Crystal, Symmetry, Method, Formation energy per atom [eV/atom]
Y3Sb2S, Immm, r2SCAN+rVV10, -1.67
KAgMgCl6, C2, r2SCAN+rVV10, -1.42
Cs2CePu2Se6, C2/m, r2SCAN+rVV10, -1.83
Rb2NaTaS4, P-1, r2SCAN+rVV10, -1.45
Pt5TlAs, P4/mmm, DFT-r2SCAN, -0.18
YRuSn2, Cmcm, DFT-r2SCAN, -0.56
Ba2PdIn7, P-4m2, DFT-r2SCAN, -0.53
Mg2Hf2Ti, I4/mmm, DFT-r2SCAN, 0.02